Crystal, Symmetry, System, Theory, V/N [Å3/atom]
GaInSTe, "Pm, #6", -2% (001) biaxial strain, DFT (LDA), 24.5
Mg₃HgSe₃Te, "P3m1, #156", +2.4% (112̄0) biaxial strain, PBEsol+D3, 28.1